Computed values

a (0001)-oriented Pd2TeSe6 surface (No. 162) (19.4 Å thick) was studied in DFT (PBEsol), where its E_surf equals 0.26 J/m^2.
Within PET-OMat-S (machine-learned potential), a (110)-oriented CoPd2Al3 surface (No. 123) (6.2 Å thick) is found to have an E_surf of 1.43 J/m^2.
a (001)-oriented Pt8PdCu2 surface (No. 12) (11.8 Å thick) was studied in DFT (PBEsol), where its E_surf equals 2.19 J/m^2.
The (11-20) surface of BeZn4S5 (R3m) (7.4 Å film) was studied in HSE06 hybrid DFT, where its E_surf equals 0.42 J/m^2.